First-principles data

Within r²SCAN, the (111) face of L12 ScAl3 is found to have an E_surf of 1.35 J/m^2.